Simulation summary

LaRuZn (space group P-62m)
functional: DFT-r2SCAN
ε2 at 0.5 eV excluding the intraband (Drude) term: 54
ε2 at 0.75 eV excluding the intraband (Drude) term: 51
ε2 at 1 eV excluding the intraband (Drude) term: 63
ε2 at 1.25 eV excluding the intraband (Drude) term: 48
ε2 at 1.5 eV excluding the intraband (Drude) term: 42
ε2 at 2 eV excluding the intraband (Drude) term: 31

Ba2La2MgTi3O12 (space group P-3)
functional: DFT-HSE06
theoretical minimum vertical gap between the valence and conduction bands: 3.47 eV
theoretical band gap in the presence of spin-orbit coupling: 3.44 eV

La2NiRh3Si4 (space group P-4m2)
functional: DFT-r2SCAN
shear modulus: 25.5 GPa
Young's modulus: 72.1 GPa
Poisson ratio (ν): 0.42
density: 7.26 g/cm³
bulk modulus −V(∂P/∂V): 143 GPa
universal anisotropy index A^U: 27

Ca2P2S6 (space group P21/c)
functional: DFT-r2SCAN
density of states effective mass for electrons: 2.4 m_0
effective conduction band density of states (300 K): 9.1e+19 cm⁻³
energy offset of the second conduction band from the first: 0.00 eV
effective mass of a hole (m*h): 2.4 m_0
valence-band density-of-states effective mass: 6.1 m_0
valence band effective density of states Nv at 300 K: 3.7e+20 cm⁻³

As8Se3 (space group R-3m)
functional: r2SCAN+rVV10
ε2 at 0.5 eV excluding the intraband (Drude) term: 22
ε2 at 0.75 eV excluding the intraband (Drude) term: 17
ε2 at 1 eV excluding the intraband (Drude) term: 17
ε2 at 1.25 eV excluding the intraband (Drude) term: 18
ε2 at 1.5 eV excluding the intraband (Drude) term: 21
ε2 at 2 eV excluding the intraband (Drude) term: 31

MnPaO5 (space group C2/c)
functional: DFT-r2SCAN
density of states at the Fermi energy including spin-orbit interaction: 0.61 per eV per atom

Ba6Ge2Br3Cl (space group C2/m)
functional: r2SCAN+rVV10
V/N: 38 Å3/atom

HfMo2Be9 (space group R-3m)
functional: DFT-r2SCAN
partial DOS of Hf 5d states at EF per eV and Hf atom: 0.28
partial DOS of Mo 4d states at EF per eV and Mo atom: 0.19